DFT results

According to PBEsol on r2SCAN+rVV10 geometries, an unsupported (010) thin film of brookite-phase TiO2 with 6 cation layers (indexed on a 9.2 × 5.4 × 5.1 Å cell, with 2 H2O taken up on each face per 47 Å² cell) (remark: not checked against measurements; these methods wrongly put other TiO2 phases below rutile) has a total energy referenced to the bulk P42/mnm rutile phase and isolated H2O molecules (T = 0 K) of -7.9 meV per cation and an energy of the parent bulk crystal relative to bulk rutile (P42/mnm) of -41.9 meV per cation.